DFT results

* C$_{14}$H$_{20}$CoN$_8$O$_8$ [P-1]: HSE06 hybrid DFT calculated electronic band gap 2.54 eV
* LaSrNa$_2$F$_8$ [I-4m2]: HSE06 hybrid DFT calculated electronic band gap 0.00 eV
* Ca$_3$K$_2$Br$_8$ [C2/m]: r2SCAN+rVV10 electric field gradient V$_{zz}$ at K -0.91 ×10²¹ V/m², (V$_{xx}$ − V$_{yy}$)/V$_{zz}$ at the K site 0.05, K quadrupolar coupling magnitude 1.33 MHz, highest-frequency K NQR line 0.667 MHz
* Fe$_2$SrO$_4$ [P2$_1$/c]: r2SCAN+U 11 component of the elastic stiffness tensor in Voigt notation 108 GPa, 12 component of the elastic stiffness tensor in Voigt notation 56.9 GPa, 13 component of the elastic stiffness tensor in Voigt notation 57.3 GPa, 22 component of the elastic stiffness tensor in Voigt notation 157 GPa, 23 component of the elastic stiffness tensor in Voigt notation 63.3 GPa, 33 component of the elastic stiffness tensor in Voigt notation 135 GPa
* RuCo$_3$Hf$_4$ [I4/mmm]: r2SCAN meta-GGA local magnetic moment on Hf -0.14 Bohr magnetons, local magnetic moment on Ru 0.22 Bohr magnetons
* Np$_2$OF$_8$ [Immm], Mössbauer hyperfine parameters of 237Np: r2SCAN+rVV10 Np isomer shift relative to NpAl$_2$ -35 mm/s
* Nb$_2$Cs$_3$S$_{11}$ [P2$_1$/c]: r2SCAN+rVV10 shifted to the HSE06 gap static refractive index n(0) 2.29, electronic dielectric constant 5.22, real part of the complex refractive index at 589 nm 2.49, long-wavelength birefringence 0.117, birefringence Δn at 589 nm 0.144, photon energy hν at the 1 per micron onset of direct absorption 2.41 eV
* Cu$_4$SrS$_3$ [Cmcm]: r2SCAN meta-GGA ΔE$_f$ -0.75 eV atom⁻¹
* BiAu$_2$Sr [Fm-3m]: r2SCAN+rVV10 4d-projected local density of states at the Fermi level per eV per strontium atom 0.41, 5d-projected local density of states at the Fermi level per eV per gold atom 0.10, 6s-projected local density of states at the Fermi level per eV per bismuth atom 0.052, 6p-projected local density of states at the Fermi level per eV per bismuth atom 0.81
* PaLiN$_2$ [I4$_1$/amd]: r2SCAN meta-GGA m$_e$* in the ab plane 3.4 m_0, electron mass parallel to the c-axis 14 m_0
* ZrBa$_2$Se$_2$S$_2$ [I4/mmm]: r2SCAN+rVV10 VB1–VB2 splitting 0.05 eV
* Nb$_2$AgO$_6$ [P2$_1$/c]: r2SCAN meta-GGA ⟨V$_{Bader}$⟩(Ag) 14.8 Å³, ⟨V$_{Bader}$⟩(Nb) 9.1 Å³, ⟨V$_{Bader}$⟩(O) 13.1 Å³